Relaxed structures from a DFT study of Ca on Ga's site next to Si on Ga's site in Ga2O3 (C2/m)

They can include metastable forms and reference structures, such as a clean host or a free molecule. Learned potentials proposed many of the starting structures, and made any amorphous part.

A periodic cell (CaGa66O102Si, charge +1, net moment 1 μB), relaxed in HSEsol:
170
Lattice="-3.3306 -4.5281 -11.1936 -1.3762 -12.0749 5.5968 -10.7897 6.0374 -5.5968" pbc="T T T"
Ga -13.435 1.505 -15.145
O -12.937 -4.539 -13.366
O -12.95 -1.504 -13.384
O -12.936 1.526 -13.391
Ga -10.112 -3.013 -12.845
Ga -10.091 0.028 -12.85
O -9.124 -4.526 -12.563
O -9.134 -1.5 -12.548
Ga -13.312 -6.04 -12.221
Ga -13.293 -3.013 -12.238
Ga -13.288 0.012 -12.243
O -5.347 -4.529 -11.572
O -11.442 -3.013 -11.552
O -11.421 0.018 -11.555
O -11.423 -6.052 -11.491
O -7.383 -6.042 -10.87
O -13.466 -7.534 -10.828
O -13.467 -4.545 -10.827
O -7.401 -3.039 -10.833
O -13.47 -1.501 -10.846
Ga -11.641 -10.59 -10.186
Ga -11.609 -7.551 -10.162
Ga -11.617 -4.498 -10.167
Ga -5.509 -3.022 -10.167
Ga -11.61 -1.503 -10.157
Ga -5.519 -6.039 -10.149
Ga -11.612 1.495 -10.141
O -9.745 -4.512 -9.871
Ga -8.782 -9.096 -9.781
O -3.622 -6.046 -9.837
O -9.725 -1.515 -9.83
O -9.719 1.493 -9.844
O -9.705 -7.538 -9.706
Ga -8.702 -5.98 -9.583
Ga -8.738 -3.021 -9.544
Ga -8.747 -0.014 -9.517
O -11.979 -9.064 -9.052
O -11.951 -12.077 -9.008
O -5.887 -7.553 -8.976
O -5.82 -4.518 -9.026
O -11.967 -3.015 -9.008
O -5.866 -1.526 -8.996
O -11.956 -0.007 -8.996
O -11.932 3.013 -8.994
O -11.987 -5.995 -8.894
O -8.194 -9.375 -8.006
O -8.14 -5.791 -7.9
O -8.303 -12.128 -7.755
O -8.337 -2.987 -7.772
O -8.278 0 -7.766
Ga -11.614 -9.036 -7.285
Si -11.596 -6.001 -7.299
Ga -5.401 -4.522 -7.258
Ga -5.414 -13.581 -7.237
Ga -5.382 -10.569 -7.228
Ga -5.343 -7.537 -7.218
Ga -11.523 -3.044 -7.25
Ga -5.415 -1.509 -7.235
Ga -11.494 -0.018 -7.234
Ga -11.476 3.008 -7.23
O -10.824 -7.394 -7.077
O -4.411 -12.081 -6.962
O -10.491 -10.48 -7.013
O -4.383 -9.07 -6.967
O -4.383 -6.012 -6.977
O -10.649 -4.682 -7.03
O -4.413 -3.009 -6.958
O -10.503 4.529 -6.986
O -10.535 -1.544 -6.938
O -10.508 1.491 -6.945
Ca -8.659 -7.526 -6.714
Ga -8.615 -13.638 -6.622
Ga -8.57 -4.498 -6.623
Ga -2.537 -3.017 -6.631
Ga -8.631 -1.497 -6.611
Ga -8.61 1.51 -6.622
Ga -8.62 -10.698 -6.517
O -12.762 -5.972 -6.127
O -6.723 -10.593 -5.961
O -6.735 -13.594 -5.942
O -12.836 -9.059 -5.929
O -6.59 -7.56 -5.874
O -6.695 -4.484 -5.946
O -6.74 -1.505 -5.943
O -6.736 1.507 -5.949
O -8.781 -12.134 -5.202
O -8.754 -9.231 -5.207
O -8.752 -5.864 -5.191
O -2.681 -4.52 -5.247
O -8.793 -2.999 -5.247
O -2.642 -1.471 -5.248
O -8.778 -0.001 -5.228
O -8.773 3.017 -5.245
Ga -6.882 -9.053 -4.557
Ga -6.884 -6.034 -4.564
Ga -6.882 -3.008 -4.564
Ga -6.897 -0.003 -4.55
Ga -6.899 3.012 -4.563
Ga -6.882 -12.094 -4.529
Ga -12.949 -7.582 -4.545
O -4.99 -15.095 -4.251
O -11.033 -7.549 -4.312
O -11.099 -4.496 -4.26
O -4.989 -12.086 -4.237
O -4.987 -9.062 -4.22
O -4.99 -6.028 -4.213
O -4.98 -2.996 -4.232
O -11.11 -1.488 -4.203
O -4.998 0.001 -4.242
O -11.085 1.51 -4.212
Ga -4.014 -7.545 -3.959
Ga -10.1 -6.001 -3.957
Ga -4.014 -4.518 -3.963
Ga -3.993 -1.493 -3.969
Ga -4.013 -13.594 -3.946
Ga -4.018 -10.569 -3.947
Ga -10.089 -9.085 -3.949
Ga -10.107 -2.997 -3.941
Ga -10.093 0.004 -3.928
Ga -10.089 3.018 -3.947
O -7.206 -10.578 -3.403
O -7.275 -7.543 -3.407
O -7.204 -4.505 -3.414
O -7.241 -1.513 -3.395
O -7.247 1.508 -3.41
O -3.539 -13.589 -2.189
O -3.571 -10.555 -2.186
O -9.655 -9.065 -2.188
O -3.544 -7.549 -2.191
O -9.651 -6.029 -2.195
O -3.529 -4.52 -2.208
O -9.627 -3.013 -2.182
O -3.524 -1.505 -2.21
O -3.543 1.488 -2.196
Ga -6.786 -7.537 -1.653
Ga -6.775 -4.519 -1.666
Ga -6.779 -10.562 -1.639
Ga -6.78 -1.509 -1.635
O -5.8 -12.078 -1.356
O -5.802 -9.046 -1.35
O -5.79 -6.029 -1.361
O -11.88 -4.522 -1.383
O -5.793 -3.015 -1.304
Ga -3.915 -12.07 -1.056
Ga -9.988 -7.549 -1.056
Ga -3.884 -6.038 -1.075
Ga -3.873 -3.009 -1.078
Ga -3.914 -9.047 -1.039
Ga -9.985 -4.527 -1.046
Ga -3.89 -0.013 -1.048
O -8.125 -7.552 -0.369
O -8.096 -4.517 -0.36
O -2.04 -9.046 -0.347
O -2.029 -6.035 -0.337
O -2.015 -3.019 -0.342
O -10.161 -6.038 0.337
O -4.042 -4.519 0.293
O -4.047 -10.58 0.355
O -4.074 -7.534 0.367
Ga -2.194 -10.518 1.04
Ga -2.212 -7.525 1.043
Ga -2.179 -4.51 1.042
O -6.42 -6.078 1.312
O -6.379 -9.064 1.361
Ga -5.391 -10.568 1.641
Ga -5.396 -7.559 1.67
O -2.469 -12.075 2.128
O -2.562 -9.031 2.198
O -2.59 -5.998 2.215
Ga -2.071 -12.072 3.923

A periodic cell (CaGa66O102Si), relaxed in HSEsol:
170
Lattice="-3.3306 -4.5281 -11.1936 -1.3762 -12.0749 5.5968 -10.7897 6.0374 -5.5968" pbc="T T T"
Ga -13.452 1.503 -15.149
O -12.949 -4.536 -13.387
O -12.964 -1.51 -13.389
O -12.983 1.499 -13.394
Ga -10.137 0.022 -12.851
Ga -10.114 -3.01 -12.844
O -9.121 -4.519 -12.572
O -9.154 -1.483 -12.548
Ga -13.299 -6.041 -12.236
Ga -13.309 -3.023 -12.242
Ga -13.32 -0.006 -12.24
O -11.426 -6.052 -11.554
O -5.357 -4.521 -11.553
O -11.448 -3.013 -11.558
O -11.448 -0.002 -11.551
O -7.386 -6.037 -10.864
O -13.451 -7.572 -10.818
O -13.473 -4.536 -10.848
O -7.404 -3.021 -10.831
O -13.482 -1.506 -10.844
Ga -11.618 -10.602 -10.168
Ga -11.58 -7.542 -10.157
Ga -11.613 -4.519 -10.175
Ga -5.518 -3.009 -10.162
Ga -11.615 -1.521 -10.153
Ga -11.604 1.474 -10.162
Ga -5.524 -6.039 -10.148
O -3.624 -6.047 -9.859
O -9.733 -4.507 -9.886
O -9.724 1.491 -9.863
O -9.723 -1.51 -9.832
O -9.695 -7.555 -9.73
Ga -8.71 -9.107 -9.576
Ga -8.716 -5.993 -9.578
Ga -8.735 -3.019 -9.535
Ga -8.727 -0.008 -9.546
O -11.886 3.027 -9.062
O -11.962 -12.089 -9.01
O -5.855 -7.548 -8.994
O -11.98 -6.037 -9.042
O -5.819 -4.513 -9.024
O -11.962 -3.027 -9.003
O -5.866 -1.502 -9.01
O -11.968 -0.01 -9.007
O -11.984 -9.106 -8.891
O -8.136 -9.302 -7.895
O -8.139 -5.796 -7.898
O -8.34 -12.104 -7.77
O -8.283 -2.97 -7.777
O -8.27 0.011 -7.787
Si -11.595 -9.094 -7.297
Ga -11.595 -6.049 -7.275
Ga -5.421 -4.527 -7.252
Ga -11.488 3.016 -7.266
Ga -5.403 -13.582 -7.236
Ga -5.391 -10.574 -7.248
Ga -5.381 -7.55 -7.22
Ga -11.485 -3.042 -7.242
Ga -5.415 -1.506 -7.249
Ga -11.496 -0.011 -7.247
O -10.829 -7.703 -7.066
O -4.399 -12.086 -6.956
O -10.648 -10.413 -7.027
O -4.398 -9.07 -6.972
O -4.41 -6.022 -6.97
O -10.533 -4.586 -6.971
O -4.426 -3.013 -6.968
O -10.516 -1.521 -6.958
O -10.512 1.504 -6.981
O -10.502 4.527 -6.984
Ca -8.653 -7.546 -6.709
Ga -2.546 -3.027 -6.655
Ga -8.626 -13.599 -6.616
Ga -8.563 -10.589 -6.62
Ga -8.6 -4.493 -6.628
Ga -8.617 -1.49 -6.623
Ga -8.614 1.51 -6.635
O -12.765 -9.125 -6.126
O -6.735 -13.587 -5.951
O -6.731 -1.492 -5.951
O -6.732 1.508 -5.954
O -6.69 -10.613 -5.938
O -12.837 -6.033 -5.922
O -6.705 -4.487 -5.932
O -6.581 -7.553 -5.839
O -8.787 -12.09 -5.251
O -8.746 -9.239 -5.176
O -8.745 -5.868 -5.164
O -2.667 -4.502 -5.249
O -8.771 -2.988 -5.239
O -2.645 -1.541 -5.243
O -8.774 0.009 -5.244
O -8.773 3.016 -5.248
Ga -6.879 -12.072 -4.557
Ga -6.885 -3.021 -4.558
Ga -6.89 -0.005 -4.564
Ga -6.9 3.003 -4.567
Ga -6.88 -9.057 -4.546
Ga -12.95 -7.503 -4.542
Ga -6.886 -6.033 -4.547
O -11.037 -7.537 -4.295
O -4.994 -15.086 -4.242
O -4.979 -12.084 -4.226
O -4.979 -9.073 -4.195
O -4.982 -6.021 -4.204
O -11.102 -4.514 -4.21
O -4.983 -3.005 -4.233
O -11.076 -1.518 -4.231
O -4.987 -0.004 -4.24
O -11.078 1.506 -4.247
Ga -10.098 -9.083 -3.955
Ga -4.003 -4.515 -3.952
Ga -3.993 -1.506 -3.958
Ga -10.1 3.014 -3.955
Ga -4.003 -13.588 -3.943
Ga -3.995 -10.576 -3.936
Ga -4.02 -7.546 -3.949
Ga -10.08 -6.004 -3.929
Ga -10.087 -3.021 -3.94
Ga -10.101 -0.004 -3.949
O -7.199 -10.583 -3.392
O -7.266 -7.547 -3.389
O -7.201 -4.507 -3.378
O -7.234 -1.509 -3.413
O -7.24 1.503 -3.413
O -3.541 -13.582 -2.182
O -3.529 -10.578 -2.17
O -9.661 -9.061 -2.19
O -3.547 -7.548 -2.184
O -9.639 -6.03 -2.163
O -3.528 -4.517 -2.195
O -9.618 -3.031 -2.176
O -3.531 -1.509 -2.199
O -3.565 1.51 -2.181
Ga -6.77 -1.504 -1.657
Ga -6.766 -10.568 -1.635
Ga -6.774 -7.546 -1.643
Ga -6.766 -4.522 -1.621
O -5.788 -6.037 -1.35
O -11.876 -4.524 -1.352
O -5.789 -12.085 -1.344
O -5.787 -9.055 -1.346
O -5.79 -3.008 -1.317
Ga -3.911 -12.077 -1.022
Ga -3.895 -9.053 -1.034
Ga -9.985 -7.556 -1.045
Ga -3.887 -6.035 -1.047
Ga -9.985 -4.526 -1.018
Ga -3.884 -3.016 -1.044
Ga -3.893 -0.003 -1.044
O -8.118 -7.558 -0.362
O -2.025 -6.042 -0.357
O -2.015 -3.017 -0.364
O -2.025 -9.059 -0.347
O -8.091 -4.526 -0.295
O -4.054 -4.528 0.333
O -4.067 -10.565 0.367
O -4.065 -7.544 0.366
O -10.145 -6.035 0.369
Ga -2.183 -7.548 1.036
Ga -2.188 -4.53 1.047
Ga -2.199 -10.544 1.056
O -6.414 -6.06 1.33
O -6.386 -9.06 1.359
Ga -5.402 -7.55 1.649
Ga -5.398 -10.561 1.655
O -2.533 -12.064 2.202
O -2.553 -9.045 2.201
O -2.487 -6.051 2.179
Ga -2.071 -12.069 3.963
